{"compound": "4H-SiC", "system": "complex of a nitrogen atom occupying a carbon lattice site and oxygen in an interstitial position, polytype: 4H, site: C (k), charge: 0, electron spin: 1/2, symmetry: ~Cs", "method": "DD-PBE0 on HSE06 geometries", "remark": "this charge is never the stable one", "integrated spin density summed over all C sites [electrons]": 0.27, "integrated spin density summed over all N sites [electrons]": 0.06, "integrated spin density summed over all O sites [electrons]": 0.01, "integrated spin density summed over all Si sites [electrons]": 0.67}